Calculated properties

We ran r2SCAN+rVV10 on an O atom (in ClMoO2; bonded to Mo, and to In of the surface; one of 2 alike) of the adsorbed product of the step MoO2Cl2 → MoO2Cl* + Cl* on bare InP(110) (coverage 0.68 per nm²) (remark: the product may have lower forms) and found that its bond length O-Mo is 1.72 Å, its bond length O-In (to the surface) is 2.39 Å and its height above the adsorbate-free surface's top heavy atom is 0.9 Å.